vdW-DF gives the (110) facet of Ni8Ir2Fe (space group C2/m, monoclinic) (3.4 Å thick film) a work function of 4.56 eV.
r²SCAN predicts that the (111) facet of Sn2Sc6N (space group Fm-3m, cubic) (5.1 Å thick film) has a work function of 3.89 eV.
HSE gives the (010) facet of NiPd2Te2 (space group Ibam, orthorhombic) (11.3 Å thick film) a work function of 4.73 eV.
MS-PBEl gives the (110) facet of InZnHf2 (space group P4/mmm, tetragonal) (4.3 Å thick film) a work function of 3.63 eV.
HISS predicts that the (100) facet of ordered In0.25Ga0.75 (space group I4/mmm, tetragonal) (4.1 Å thick film) (remark: doubtful) has a work function of 4.14 eV.
r²SCAN predicts that the (010) facet of FeTiSi (space group Pnma, orthorhombic) (7.7 Å thick film) has a work function of 4.66 eV.
BEEF-vdW gives an ultrathin sheet of VWS4 (space group Pmma, orthorhombic) (N = 2 layers) a work function of 6.18 eV.
HSE predicts that the (100) facet of AgAuCa6 (space group I4/mmm, tetragonal) (13.0 Å thick film) has a work function of 2.85 eV.
r²SCAN+rVV10 gives the (010) facet of CoLaN3 (space group C2/m, monoclinic) (6.0 Å thick film) a work function of 2.49 eV.
r²SCAN gives the (100) facet of Ni2NbSi2 (space group I4/mmm, tetragonal) (5.4 Å thick film) a work function of 4.79 eV.
rev-vdW-DF2 predicts that the (100) facet of InAg2Sr2 (space group C2/c, monoclinic) (10.3 Å thick film) has a work function of 2.63 eV.
MS-PBEl gives the (110) facet of CoMn2V (space group Fm-3m, cubic) (8.0 Å thick film) (remark: doubtful) a work function of 4.33 eV.